Calculated properties

- Al3Te3I in #62: r²SCAN+rVV10 mean Bader charge on tellurium atoms -1.32 e, mean Bader charge on iodine atoms -0.73 e
- Cs3SbS3 in #198: r²SCAN+rVV10 mean Bader charge on cesium atoms 0.80 e, mean Bader charge on antimony atoms 1.02 e, mean Bader charge on sulfur atoms -1.14 e
- Sr8Ca3 in C2/m: r2SCAN mean Bader charge on strontium atoms 0.46 e, mean Bader charge on calcium atoms -1.22 e
- Na2PdH2 in #139: r2SCAN mean Bader charge on sodium atoms 0.82 e, mean Bader charge on palladium atoms -0.57 e, mean Bader charge on hydrogen atoms -0.53 e
- CaCN2 in #166: r2SCAN mean Bader charge on calcium atoms 1.60 e, mean Bader charge on carbon atoms 1.74 e, mean Bader charge on nitrogen atoms -1.67 e
- Rb2ZrTiS5 in #36: r²SCAN+rVV10 mean Bader charge on rubidium atoms 0.82 e, mean Bader charge on zirconium atoms 2.12 e, mean Bader charge on titanium atoms 1.79 e, mean Bader charge on sulfur atoms -1.11 e
- LaYIr2Ga4 in #38: r2SCAN mean Bader charge on lanthanum atoms 1.47 e, mean Bader charge on yttrium atoms 1.73 e, mean Bader charge on iridium atoms -1.66 e, mean Bader charge on gallium atoms 0.03 e
- Hf2BiP in P63/mmc: r2SCAN mean Bader charge on hafnium atoms 1.59 e, mean Bader charge on bismuth atoms -1.18 e, mean Bader charge on phosphorus atoms -2.01 e
- PdTi2Se6 in C2/m: r²SCAN+rVV10 mean Bader charge on palladium atoms 0.14 e, mean Bader charge on titanium atoms 1.62 e, mean Bader charge on selenium atoms -0.56 e
- CsKHgO2 in #107: r2SCAN mean Bader charge on cesium atoms 0.81 e, mean Bader charge on potassium atoms 0.85 e, mean Bader charge on mercury atoms 0.65 e, mean Bader charge on oxygen atoms -1.16 e
- Ca3SnTe4 in #65: r²SCAN+rVV10 mean Bader charge on calcium atoms 1.47 e, mean Bader charge on tin atoms 0.80 e, mean Bader charge on tellurium atoms -1.30 e
- alluaudite-type AgMn3(H2AsO4)(AsO4)2: r²SCAN+U mean Bader charge on silver atoms 0.69 e, mean Bader charge on manganese atoms 1.61 e, mean Bader charge on hydrogen atoms 0.67 e, mean Bader charge on arsenic atoms 2.83 e, mean Bader charge on oxygen atoms -1.28 e